Simulation summary

the gas-phase reaction Pd(MeCp)(allyl) → Pd(allyl) + MeCp was studied in a collision-limit estimate on ωB97M-V//PBE0-D3(BJ) (remark: not checked against measurements; unsure, as CCSD(T) disagrees), where its log10 of an upper bound on the high-pressure rate constant in s⁻¹ at 200 °C equals -11.6, its log10 of an upper bound on the high-pressure rate constant in s⁻¹ at 300 °C equals -6.0 and its log10 of an upper bound on the high-pressure rate constant in s⁻¹ at 400 °C equals -2.0.

Within r2SCAN ΔSCF on r2SCAN+rVV10 geometries, a B atom (in B2H5; bonded to 4 H and B) of the adsorbed product of the step O-H* + B2H6 → O-B2H5* + H2 on hydroxylated α-Al2O3(0001), with 15.3 bridging OH per nm² (coverage 0.73 per nm²) (remark: not checked against measurements; the product may have lower forms) is found to have a B 1s binding energy minus that of B bonded to 4 H and B in gaseous B$_2$H$_6$ of -2.81 eV, an initial-state contribution to the B 1s core-level shift relative to B bonded to 4 H and B in gas-phase B$_2$H$_6$ of -1.39 eV and a ΔBE_final-state(B 1s) vs. B bonded to 4 H and B in B$_2$H$_6$(g) of -1.42 eV.